Simulation summary

gaseous Mo(NtBu)H2 (name: (tert-butylimido)dihydridomolybdenum) was studied in G0W0@ωB97X-D3(BJ)//ωB97X-D3(BJ) (remark: not checked against measurements), where its binding energy of occupied level 13 (counted from the highest, with levels of like energy grouped) equals 15.6 eV, its binding energy of occupied level 14 (counted from the highest, with levels of like energy grouped) equals 15.9 eV, its binding energy of occupied level 15 (counted from the highest, with levels of like energy grouped) equals 18.1 eV, its binding energy of occupied level 16 (counted from the highest, with levels of like energy grouped) equals 22.7 eV, its binding energy of occupied level 17 (counted from the highest, with levels of like energy grouped) equals 23.3 eV and its binding energy of occupied level 18 (counted from the highest, with levels of like energy grouped) equals 27.1 eV.
gaseous Ir(Me-amd) (name: (N,N'-dimethylacetamidinato)iridium) was studied in G0W0@ωB97X-D3(BJ)//ωB97X-D3(BJ) (remark: not checked against measurements), where its binding energy of occupied level 13 (counted from the highest, with levels of like energy grouped) equals 16.5 eV, its binding energy of occupied level 14 (counted from the highest, with levels of like energy grouped) equals 17.6 eV, its binding energy of occupied level 15 (counted from the highest, with levels of like energy grouped) equals 21.2 eV, its binding energy of occupied level 16 (counted from the highest, with levels of like energy grouped) equals 23.2 eV, its binding energy of occupied level 17 (counted from the highest, with levels of like energy grouped) equals 24.0 eV and its binding energy of occupied level 18 (counted from the highest, with levels of like energy grouped) equals 26.7 eV.
gaseous IrHCl3 (name: trichlorohydridoiridium) was studied in G0W0@ωB97X-D3(BJ)//ωB97X-D3(BJ) (remark: not checked against measurements), where its binding energy of occupied level 13 (counted from the highest, with levels of like energy grouped) equals 14.8 eV, its binding energy of occupied level 14 (counted from the highest, with levels of like energy grouped) equals 14.8 eV, its binding energy of occupied level 15 (counted from the highest, with levels of like energy grouped) equals 14.9 eV, its binding energy of occupied level 16 (counted from the highest, with levels of like energy grouped) equals 15.1 eV, its binding energy of occupied level 17 (counted from the highest, with levels of like energy grouped) equals 25.0 eV and its binding energy of occupied level 18 (counted from the highest, with levels of like energy grouped) equals 25.6 eV.
gaseous PdCl2 (name: palladium dichloride) was studied in G0W0@ωB97X-D3(BJ)//ωB97X-D3(BJ) (remark: not checked against measurements), where its binding energy of occupied level 13 (counted from the highest, with levels of like energy grouped) equals 13.7 eV, its binding energy of occupied level 14 (counted from the highest, with levels of like energy grouped) equals 14.3 eV, its binding energy of occupied level 15 (counted from the highest, with levels of like energy grouped) equals 14.5 eV, its binding energy of occupied level 16 (counted from the highest, with levels of like energy grouped) equals 14.6 eV, its binding energy of occupied level 17 (counted from the highest, with levels of like energy grouped) equals 15.6 eV and its binding energy of occupied level 18 (counted from the highest, with levels of like energy grouped) equals 24.6 eV.
Within G0W0@ωB97X-D3(BJ)//ωB97X-D3(BJ), gaseous GeH2(tBu) (name: (tert-butyl)dihydridogermanium) (remark: not checked against measurements) is found to have a binding energy of occupied level 13 (counted from the highest, with levels of like energy grouped) of 18.6 eV, a binding energy of occupied level 14 (counted from the highest, with levels of like energy grouped) of 18.9 eV, a binding energy of occupied level 15 (counted from the highest, with levels of like energy grouped) of 22.4 eV and a binding energy of occupied level 16 (counted from the highest, with levels of like energy grouped) of 25.4 eV.
gaseous FeF2(CO)3 (name: tricarbonyldifluoroiron) was studied in G0W0@ωB97X-D3(BJ)//ωB97X-D3(BJ) (remark: not checked against measurements), where its binding energy of occupied level 13 (counted from the highest, with levels of like energy grouped) equals 14.3 eV, its binding energy of occupied level 14 (counted from the highest, with levels of like energy grouped) equals 15.4 eV, its binding energy of occupied level 15 (counted from the highest, with levels of like energy grouped) equals 15.5 eV, its binding energy of occupied level 16 (counted from the highest, with levels of like energy grouped) equals 15.7 eV, its binding energy of occupied level 17 (counted from the highest, with levels of like energy grouped) equals 16.0 eV and its binding energy of occupied level 18 (counted from the highest, with levels of like energy grouped) equals 16.6 eV.
Within G0W0@ωB97X-D3(BJ)//ωB97X-D3(BJ), gaseous TiCl3(OtBu) (name: (tert-butoxo)trichlorotitanium) (remark: not checked against measurements) is found to have a binding energy of occupied level 13 (counted from the highest, with levels of like energy grouped) of 16.8 eV, a binding energy of occupied level 14 (counted from the highest, with levels of like energy grouped) of 19.3 eV, a binding energy of occupied level 15 (counted from the highest, with levels of like energy grouped) of 23.2 eV, a binding energy of occupied level 16 (counted from the highest, with levels of like energy grouped) of 24.2 eV, a binding energy of occupied level 17 (counted from the highest, with levels of like energy grouped) of 24.9 eV and a binding energy of occupied level 18 (counted from the highest, with levels of like energy grouped) of 25.4 eV.
gaseous Hf(SiMe3)Cl3 (name: trichloro(trimethylsilyl)hafnium) was studied in G0W0@ωB97X-D3(BJ)//ωB97X-D3(BJ) (remark: not checked against measurements), where its binding energy of occupied level 13 (counted from the highest, with levels of like energy grouped) equals 24.8 eV.
gaseous Si(iPr)F2 (name: difluoro(isopropyl)silicon) was studied in G0W0@ωB97X-D3(BJ)//ωB97X-D3(BJ) (remark: not checked against measurements), where its binding energy of occupied level 13 (counted from the highest, with levels of like energy grouped) equals 16.4 eV, its binding energy of occupied level 14 (counted from the highest, with levels of like energy grouped) equals 16.6 eV, its binding energy of occupied level 15 (counted from the highest, with levels of like energy grouped) equals 16.7 eV, its binding energy of occupied level 16 (counted from the highest, with levels of like energy grouped) equals 17.3 eV, its binding energy of occupied level 17 (counted from the highest, with levels of like energy grouped) equals 18.7 eV and its binding energy of occupied level 18 (counted from the highest, with levels of like energy grouped) equals 20.2 eV.
Within G0W0@ωB97X-D3(BJ)//ωB97X-D3(BJ), gaseous Y(MeCp)3 (name: tris(methylcyclopentadienyl)yttrium) (remark: not checked against measurements) is found to have a binding energy of occupied level 13 (counted from the highest, with levels of like energy grouped) of 17.8 eV, a binding energy of occupied level 14 (counted from the highest, with levels of like energy grouped) of 21.0 eV, a binding energy of occupied level 15 (counted from the highest, with levels of like energy grouped) of 21.9 eV, a binding energy of occupied level 16 (counted from the highest, with levels of like energy grouped) of 23.6 eV, a binding energy of occupied level 17 (counted from the highest, with levels of like energy grouped) of 26.3 eV and a binding energy of occupied level 18 (counted from the highest, with levels of like energy grouped) of 31.3 eV.